Task: estimate the DFT-LDA result for Cd4S2SeTe (C2/m).
Answer: D(E) averaged from about 0.2 eV below to about 0.2 eV above E<sub>F</sub> 0.205 states/eV per atom

Q: What does r2SCAN+SOC give for A15 GeNb<sub>3</sub> (Pm-3n, #223)?
A: The D(E) averaged from about 0.2 eV below to about 0.2 eV above E<sub>F</sub> is 1.357 states/eV per atom.

Q: What does DFT-LDA give for trigonal SSe<sub>2</sub>Sn<sub>3</sub>Te<sub>3</sub> (P3m1, #156)?
A: The D(E) averaged from about 0.2 eV below to about 0.2 eV above E<sub>F</sub> is 0.579 states/eV per atom.

Q: What does HSE06 hybrid DFT give for Sc2Co2MnFeGe4 (C222) (remark: not the ground state)?
A: The D(E) averaged from about 0.2 eV below to about 0.2 eV above E<sub>F</sub> is 0.276 states/eV per atom, the spin polarization ratio near the Fermi energy is -36.43 % and the max. atomic spin moment m<sub>s</sub> is 3.935 Bohr magnetons.

Task: estimate the r2SCAN meta-GGA result for trigonal NWZr (P31m, #157).
Answer: D(E) averaged from about 0.2 eV below to about 0.2 eV above E<sub>F</sub> 0.301 states/eV per atom

Q: What does HSE06 hybrid DFT give for orthorhombic Sb<sub>2</sub>SnSrZn (Cmc2<sub>1</sub>, #36) (cell parameters taken from BaSnZnSb<sub>2</sub>)?
A: The D(E) averaged from about 0.2 eV below to about 0.2 eV above E<sub>F</sub> is 0.074 states/eV per atom.

Task: estimate the DFT-LDA result for trigonal CTi<sub>2</sub> (P-3m1, #164).
Answer: D(E) averaged from about 0.2 eV below to about 0.2 eV above E<sub>F</sub> 0.795 states/eV per atom

Q: What does TASK give for Zr2InAl (P4/mmm)?
A: The D(E) averaged from about 0.2 eV below to about 0.2 eV above E<sub>F</sub> is 0.574 states/eV per atom and the ⟨v<sub>F</sub>⟩ is 4.626 10⁵ m/s.

Q: What does vdW-DF give for tetragonal Al<sub>2</sub>NiPt (I-4m2, #119)?
A: The D(E) averaged from about 0.2 eV below to about 0.2 eV above E<sub>F</sub> is 0.262 states/eV per atom and the ⟨v<sub>F</sub>⟩ is 7.255 10⁵ m/s.

Q: What does HSE06 hybrid DFT give for α′-Ag<sub>3</sub>In (+0.5% strain applied along the [111] axis)?
A: The D(E) averaged from about 0.2 eV below to about 0.2 eV above E<sub>F</sub> is 0.245 states/eV per atom and the ⟨v<sub>F</sub>⟩ is 14.22 10⁵ m/s.

Task: estimate the optB88-vdW result for LaPt4Al3 (R-3m) (+1.5% biaxial strain in the (11-20) plane).
Answer: D(E) averaged from about 0.2 eV below to about 0.2 eV above E<sub>F</sub> 0.275 states/eV per atom

Task: estimate the r2SCAN meta-GGA result for orthorhombic IrMoSi (Imma, #74) (cell parameters taken from MoIrAl).
Answer: D(E) averaged from about 0.2 eV below to about 0.2 eV above E<sub>F</sub> 0.536 states/eV per atom, orientationally averaged unscreened plasma frequency 4.546 eV and ⟨ρλ⟩ (orientational average) 11.68 10⁻¹⁶ Ω m²

Q: What does HSE06 hybrid DFT give for AgIn2NiBiSb (C2)?
A: The D(E) averaged from about 0.2 eV below to about 0.2 eV above E<sub>F</sub> is 0.401 states/eV per atom.

Task: estimate the HSE06 hybrid DFT result for hexagonal diamond Sn (P63/mmc) (-1.5% biaxial strain in the (0001) plane).
Answer: D(E) averaged from about 0.2 eV below to about 0.2 eV above E<sub>F</sub> 0.009 states/eV per atom, energy difference ΔE with respect to the unstrained lattice 5.344 meV per atom and ⟨σ<sub>∥</sub>⟩ (tension positive) -1.652 GPa

Q: What does r2SCAN+SOC give for tetragonal AuCuSn (I4/mmm, #139) (+3% strain applied along the [110] axis)?
A: The D(E) averaged from about 0.2 eV below to about 0.2 eV above E<sub>F</sub> is 0.293 states/eV per atom, the energy difference ΔE with respect to the unstrained lattice is 3.619 meV per atom and the stress along the uniaxial loading direction (positive for tension) is 1.751 GPa.

Task: estimate the HISS+SOC result for Ta4Cr3 (P6/mmm) (+3.6% uniaxial strain along [0001], other dimensions held).
Answer: D(E) averaged from about 0.2 eV below to about 0.2 eV above E<sub>F</sub> 0.564 states/eV per atom, energy difference ΔE with respect to the unstrained lattice 23.21 meV per atom and stress along the uniaxial loading direction (positive for tension) 13.27 GPa

Q: What does HSE06+D3(BJ) give for ZrSeTe (P-3m1)?
A: The D(E) averaged from about 0.2 eV below to about 0.2 eV above E<sub>F</sub> is 0.198 states/eV per atom.

Q: What does r2SCAN meta-GGA give for orthorhombic Co<sub>2</sub>NbZr<sub>2</sub> (Immm, #71) (under biaxial strain of +1.2% in the (001) plane)?
A: The D(E) averaged from about 0.2 eV below to about 0.2 eV above E<sub>F</sub> is 0.816 states/eV per atom, the energy difference ΔE with respect to the unstrained lattice is 3.938 meV per atom and the ⟨σ<sub>∥</sub>⟩ (tension positive) is 3.215 GPa.

Task: estimate the r2SCAN+D3(BJ) result for trigonal MoS<sub>6</sub>TaZr (P3m1, #156).
Answer: D(E) averaged from about 0.2 eV below to about 0.2 eV above E<sub>F</sub> 0.373 states/eV per atom, G<sub>VRH</sub> 29.14 GPa, polycrystalline Young's modulus (Hill) 73.65 GPa, elastic modulus C<sub>11</sub> 186.7 GPa, elastic modulus C<sub>12</sub> 67.72 GPa and elastic modulus C<sub>13</sub> 8.52 GPa

Task: estimate the r2SCAN meta-GGA result for rhombohedral ordered Hf<sub>0.5</sub>Zr<sub>0.5</sub>Ge (R-3m, #166).
Answer: D(E) averaged from about 0.2 eV below to about 0.2 eV above E<sub>F</sub> 0.216 states/eV per atom, ⟨v<sub>F</sub>⟩ 5.519 10⁵ m/s, orientationally averaged unscreened plasma frequency 2.785 eV, basal-plane Drude plasma energy ħω_p 2.777 eV, c-axis Drude plasma frequency 2.800 eV and ⟨ρλ⟩ (orientational average) 37.20 10⁻¹⁶ Ω m²

Task: estimate the r2SCAN meta-GGA result for LaSn2Ge2 (P-3m1).
Answer: D(E) averaged from about 0.2 eV below to about 0.2 eV above E<sub>F</sub> 0.546 states/eV per atom, orientationally averaged unscreened plasma frequency 4.700 eV, basal-plane Drude plasma energy ħω_p 4.957 eV, c-axis Drude plasma frequency 4.140 eV, ⟨ρλ⟩ (orientational average) 14.99 10⁻¹⁶ Ω m² and product of resistivity and electron mean free path in the ab plane 13.22 10⁻¹⁶ Ω m²

Task: estimate the HSE06 hybrid DFT result for tetragonal BiTi<sub>2</sub>V (P4/mmm, #123).
Answer: D(E) averaged from about 0.2 eV below to about 0.2 eV above E<sub>F</sub> 0.681 states/eV per atom and ⟨v<sub>F</sub>⟩ 3.721 10⁵ m/s

Task: estimate the v2-sregTM result for cubic Cr<sub>4</sub>HfNb (F-43m, #216).
Answer: D(E) averaged from about 0.2 eV below to about 0.2 eV above E<sub>F</sub> 0.607 states/eV per atom

Task: estimate the rev-vdW-DF2 result for rhombohedral Se<sub>2</sub>Ta (R-3m, #166).
Answer: D(E) averaged from about 0.2 eV below to about 0.2 eV above E<sub>F</sub> 0.561 states/eV per atom and ⟨v<sub>F</sub>⟩ 4.809 10⁵ m/s